With HSE06 on r2SCAN+rVV10 geometries, we obtain for Ti-doped orthorhombic Pbcn Hf0.75Zr0.25O2 with 3.12% of cation sites doped (cell and ions relaxed to zero stress, single Hf23Zr8TiO64 SQS cell) (remark: not checked against measurements) a highest filled level relative to the polar Pca21 phase's (aligned at the anions) of -0.41 eV and a lowest empty level relative to the polar Pca21 phase's (aligned at the anions) of 0.23 eV.